Calculated properties

GeV2O5 (Cmcm) / r2SCAN / shear elastic modulus 85 GPa / E 223 GPa
lithium zirconium nitride (Li2Zr3N4) (P3m1) / PBEsol / shear elastic modulus 122 GPa / E 290 GPa
Y-Ag-In compound Y2Ag2In (P4/mbm) / r2SCAN / shear elastic modulus 28 GPa / E 75 GPa
LiCu5As2Se8 (P-4) / r2SCAN / shear elastic modulus 24 GPa / E 63 GPa
GdCu18In9Ga8O36 (P-3m1) / r2SCAN / shear elastic modulus 45 GPa / E 123 GPa
Be3Al2Ge3As8 (I-43m) / PBEsol / shear elastic modulus 47 GPa / E 116 GPa
V-Ni-Zn compound V3Ni10Zn (C2/m) / r2SCAN / shear elastic modulus 99 GPa / E 259 GPa
YSb4Te2 (R-3m) / r2SCAN+D4 / shear elastic modulus 16 GPa / E 43 GPa